First-principles data

Crystal & Symmetry & Case & Method & Remark & Result \\
\hline
1T-TiSe2 & P-3m1 & -2% biaxial strain in the (0001) plane & LDA & without LO-TO splitting & top optical phonon 319 cm⁻¹ \\
ordered GaTe₀.₂₅Se₀.₂₅S₀.₅ & P3m1 & - & PBE+D3(BJ) & - & mean electron mass 0.13 electron masses \\
NaMgAs & P4/nmm & - & PET-OMat-S (machine-learned potential) & - & energy of formation -0.63 eV per atom \\
Sn4Ge2Se3Te3 & P2/m & - & SCAN & doubtful: it includes the strain energy of another functional's geometry & energy of formation -0.18 eV per atom \\